* SnAl₄Pt₃La₂ [#115], neutral Al vacancy (VAl) (site 3 of 3), 30-site supercell: optPBE-vdW electronic density of states near the Fermi level (within about 0.4 eV) 0.636 states/eV per atom
* Pd₂BaSb₂ [#129], (100) slab, 4.7-Å-thick slab: PBEsol+DMFT max. long-lived d moment (PM state) 0.019 μ_B, maximum instantaneous local moment of a d shell 0.653 μ_B, quasiparticle mass enhancement 1.012
* CaSn2Bi2 [Cmcm]: MS-B86bl electronic density of states near the Fermi level (within about 0.4 eV) 0.424 states/eV per atom
* YFrPo₂ [#194], neutral Po vacancy (VPo), 32-site supercell: r2SCAN mean outward relaxation of the nearest neighbours around the defect 0.086 Å, displacement d_max of the most displaced host atom 0.088 Å